Computed values

Crystal; Case; Theory; Remark; Result
6-atom Al cluster on Ru(0001), with a full layer of H in fcc hollows; lowest-energy structure found, unreacted with the surface; DFT (PBEsol); "the same calculation in r2SCAN+rVV10 missed its lab check; a larger cell may hold a lower, longer shape; rests on an intact structure that is metastable against reacting with the surface"; "energy gain per atom on clustering of isolated adatoms (positive if clustering is favorable) 0.58 eV; detachment energy of one atom to an isolated adatom 0.76 eV; E_f/atom, referenced to the bulk metal 0.13 eV; average energy per atom needed to remove all atoms of the cluster from the surface to vacuum as free atoms 3.68 eV; energy to split into supported clusters of 3 and 3 atoms 0.50 eV"
crystalline Si(001) with a nitrided SiO2 overlayer; "regular Si-Si bond with added F (charge -1; 1.2 Å into the Si from the interface; nearest its centre are F at 0.5 Å, Si at 2.1 Å and O at 2.5 Å) in a stack"; PBEsol on HSE06 geometries; "atoms' shifts narrowly missed their lab check; one small model of the interface; atoms move off their sites"; "change in initial-state Si 2p binding energy caused by the defect at one atom 2.1 Å from its centre 0.07 eV; change in initial-state O 1s binding energy caused by the defect at one atom 2.5 Å from its centre -0.66 eV; change in initial-state Si 2p binding energy caused by the defect at one atom 2.5 Å from its centre -0.86 eV; initial-state contribution to the defect-induced Si 2p binding-energy shift ΔEB of an individual atom 2.7 Å from the defect center (algebraically lower of 2 distinct shifts at that distance) -0.48 eV; defect-induced Si 2p BE shift without final-state effects (one atom 2.7 Å from the defect center, higher signed value of the 2 site types there) -0.40 eV; change in initial-state O 1s binding energy caused by the defect at one atom 2.9 Å from its centre -0.34 eV"